crystal & symmetry & method & result \\
\hline
BiAcK₂S₄ & #10 & r2SCAN+rVV10 shifted to the HSE06 gap & refractive index at 589 nm (perpendicular to the ab plane) 2.43; refractive index at 589 nm (along a) 2.61; refractive index at 589 nm (along b) 2.70 \\
Y4Ru2In5 & P2/m & r2SCAN & mean Bader basin volume (Y) 16.6 Å³; mean Bader basin volume (Ru) 24.6 Å³; mean Bader basin volume (In) 30.0 Å³ \\
Te₂Se & #164 & r2SCAN+rVV10 & colour CIELAB (L*) 98; colour CIELAB (a*) 0.00; colour CIELAB (b*) 0.00; colour CIELAB (C*) 0.00 \\
NaPu(PO4)2 & C2/m & r2SCAN+U & electrons per atom (filled shells, O 2p) 4.9; band centre from the valence band top (filled shells, O 2p) -2.93 eV \\